Simulation summary

When Mo4Ti3 [I4/mmm] ((001) biaxial strain, ε = +1.6%) is calculated with GGA-PBEsol, the V/N is 16 Å³/atom.
When NiPd3Fe4 [I4/mmm] ((001) biaxial strain, ε = +0.8%) is calculated with GGA-PBEsol, the V/N is 13 Å³/atom.